DFT results

formula & space group & theory & calculated energy gap [eV] \\
\hline
Pb$_3$Nb$_2$SnO$_9$ & #164 & HSE & 0.0 \\
Br$_3$F & #36 & DD-r2SCANH & 3.9 \\